[HSE06 hybrid DFT] interstitial H near the interface of SiO2 on relaxed Si0.25Ge0.75(001), 1.8 Å into the Si0.25Ge0.75 from interface 2, bonded to 1 Ge + 1 Si at charge +1, bonded to 1 Si at charge -1 (remark: one site in one model; a metastable level; this method missed its lab check; includes rebonding): vertical CTL from q = +1 to q = 0 with respect to the Si₀.₂₅Ge₀.₇₅ VBM = 0.77 eV, relaxation energy after the vertical transition from charge +1 to 0 = 0.54 eV, vertical CTL from q = 0 to q = +1 with respect to the Si₀.₂₅Ge₀.₇₅ VBM = -0.36 eV, relaxation energy after the vertical transition from charge 0 to +1 = 0.59 eV, ΔQ = (Σ m_i ΔR_i²)^½ between charge states +1 and 0 = 4.6 amu^½ Å